First-principles data

When Ba2HfZr2O8 [C2/m] is calculated with DFT-PBEsol, the elastic Debye temperature is 346.3 K.

We ran DFT-r2SCAN on ZrAg4 [C2/m] and found that its elastic Debye temperature is 221.8 K.

When BaVAsO6 [P312] is calculated with DFT-PBEsol, the elastic Debye temperature is 406.5 K.

We ran PET-MAD-S 1.6 (machine-learned potential) on Y4GaScN6 [C2/m] and found that its elastic Debye temperature is 548.6 K.

When GaGeSb [R-3m] is calculated with DFT-PBEsol, the elastic Debye temperature is 259.7 K.

We ran DFT-PBEsol on KNaPdS2 [Cmc21] and found that its elastic Debye temperature is 275.9 K.

When Sc6IrO12 [R-3] is calculated with DFT-PBEsol, the elastic Debye temperature is 560.9 K.

We ran SevenNet-0 (machine-learned potential) on Ti2Nb2NiCu3 [Pmm2] and found that its elastic Debye temperature is 283.6 K.

When Sc2Zn [I4/mmm] is calculated with DFT-PBEsol, the elastic Debye temperature is 379.7 K.

When Si2S3O [C2] is calculated with MACE-MPA-0 (machine-learned potential), the elastic Debye temperature is 376.6 K.

We ran DFT-PBEsol on Sr4PSbICl [P2/m] and found that its elastic Debye temperature is 195.8 K.

We ran SevenNet-l3i5 (machine-learned potential) on HgIn2PbBr4 [C2/m] (remark: doubtful: it relaxed to a cell whose proportions differ from the given one's by over 8%) and found that its elastic Debye temperature is 84.68 K.